Computed values

Task: estimate the HSE06 result for ScNbMoGa [Cmm2].
Answer: D(E) averaged from about 0.4 eV below to about 0.4 eV above EF 0.491 states/eV per atom

Q: What does r2SCAN+D3(BJ) give for ordered Ta0.75Nb0.25Se2 [R3m]?
A: The D(E) averaged from about 0.4 eV below to about 0.4 eV above EF is 0.575 states/eV per atom and the maximum phonon frequency at Γ (simulation cell) is 268.2 cm⁻¹.

Task: estimate the r²SCAN result for W10AgAu [C2/m] (on the lattice of Ta10AgAu).
Answer: D(E) averaged from about 0.4 eV below to about 0.4 eV above EF 0.644 states/eV per atom

Task: estimate the revTPSS result for rock-salt ScS [Fm-3m].
Answer: D(E) averaged from about 0.4 eV below to about 0.4 eV above EF 0.502 states/eV per atom